First-principles data

| Compound | Space group | Theory | Remark | Result |
|---|---|---|---|---|
| ZnMn$_8$Zr$_3$ | P3m1 | r2SCAN | - | ρ$_{calc}$ 6.75 g/cm3; E$_{hull}$ (compound itself excluded from the hull) 62 meV per atom; cohesive energy 3.79 eV/atom; density of states at the Fermi level 0.72 per eV per atom |
| CuCd2InSe4 | I-42m | the study of doping limits (r2SCAN, against HSE06's band edges) | - | upper limit of the Fermi level under n-type doping, measured down from the CBM -0.275 eV; lowest Fermi level attainable by p-type doping, referenced to the VBM 0.43 eV |
| MoTi$_2$Ge$_6$ | C222 | r2SCAN | - | total magnetic moment per atom 0.00 μ_B/atom |
| Al$_{18}$Co$_8$FeMn$_9$ | C2/m | r2SCAN | - | ρ$_{calc}$ 5.61 g/cm3; E$_{hull}$ (compound itself excluded from the hull) 25 meV per atom; cohesive energy 4.17 eV/atom; density of states at the Fermi level 0.33 per eV per atom |
| Ho$_2$CaTe$_2$Se$_2$ | P2/m | r2SCAN+rVV10 | 4f levels left out | computed E$_{gap}$ 0.70 eV |
| Mn$_5$GeSi$_2$ | Amm2 | r2SCAN+rVV10 | - | compression modulus 146 GPa |
| Nb$_3$C | Pmmn | r2SCAN | - | atomic volume 15.3 Å³/atom |
| HoNaTe$_2$ | R-3m | r2SCAN+rVV10 | - | atomic volume 30.7 Å³/atom |